Calculated properties

| formula | symmetry | functional | remark | energy of mixing from Cd4Se2STe and Zn4Se2STe in the Pmm2 structure [meV/atom] |
|---|---|---|---|---|
| Zn<sub>2</sub>Cd<sub>2</sub>Se<sub>2</sub>STe | Pmm2 | HSE06+D3(BJ) | doubtful: it includes the strain energy of another functional's geometry | 15.87 |